Simulation summary

HSE06 predicts that β-tellurium trioxide (-2.4% uniaxial strain along [0001], other dimensions held) has a conduction-band effective mass of 0.53 m₀.
PBEsol gives Sc₂TaPO₈ (Cmmm) (at 6 GPa) a conduction-band effective mass of 1.00 m₀.